Simulation summary

- GdFeO3 (Pnma): optB88-vdW, under hydrostatic pressure bulk modulus K 173 GPa [experiment: bulk modulus 182 GPa (GdFeO3-type perovskite, isothermal, from high-pressure compression)]